First-principles data

compound & space group & functional & remark & highest spin magnetic moment among all atomic sites [Bohr magnetons] \\
\hline
BaLaMnNbO$_6$ & P1 & r2SCAN+rVV10 & not the ground state & 4.281 \\